RPBE//rev-vdW-DF2 gives the reaction Ti(N(CH3)2)2Cp(NH)* → Ti(N(CH3)2)2CpN* + H* on N/Ti-terminated TiN(100) (remark: this method puts whole depositions too far uphill) a reaction energy at infinite separation of the adsorbed species of 0.77 eV.